LDA predicts that monoclinic ordered Mg₀.₄Cd₀.₄Zn₀.₂S (Cm) has a calculated largest eigenvalue gap in the neighborhood of the Fermi level of 1.672 eV and a calculated electronic gap between occupied and empty levels of 1.672 eV.

HSE06 predicts that Rb substituting for Sr in SrCa3O4 (Pm-3m) (1 in 8) has a calculated largest eigenvalue gap in the neighborhood of the Fermi level of 4.237 eV, a calculated electronic gap between occupied and empty levels of 0.000 eV, a total magnetic moment per cell of 1 Bohr magnetons and a maximum site-projected spin moment of 0.168 Bohr magnetons.